Computed values

According to r2SCAN+rVV10, perovskite-type BaTiO₃ in which sodium replaces 2 of the barium atoms and tantalum replaces 2 of the titanium atoms in 8 formula units (one quasi-random cell, stress-free, space group Cm) (remark: not checked against measurements) has a fraction of O character at the top of the valence band of 0.99, a Ti contribution to the conduction band minimum of 0.79, a Ta contribution to the conduction band minimum of 0.14 and an O contribution to the conduction band minimum of 0.06.
According to r2SCAN+rVV10, a (111) superlattice of rock-salt MgO and CaO (2 and 2 cation planes in turn, stress-free, space group R-3m) (remark: not checked against measurements) has a fraction of O character at the top of the valence band of 0.98, a Ca contribution to the conduction band minimum of 0.91 and an O contribution to the conduction band minimum of 0.08.
At the r2SCAN+rVV10 level, Ruddlesden-Popper Sr₄Ti₃O₁₀ with 1 Sr replaced by Pb per 2 formula units (stress-free, space group P1) (remark: not checked against measurements) shows a fraction of O character at the top of the valence band of 0.63, a fraction of Pb character at the top of the valence band of 0.32 and a Ti contribution to the conduction band minimum of 0.95.
According to r2SCAN+rVV10, rs-BaO (16-f.u. supercell, 2 Ba replaced with Mg) (one quasi-random cell, stress-free, space group Cm) (remark: not checked against measurements) has a fraction of O character at the top of the valence band of 0.86, a fraction of Ba character at the top of the valence band of 0.14, a Ba contribution to the conduction band minimum of 0.82 and an O contribution to the conduction band minimum of 0.17.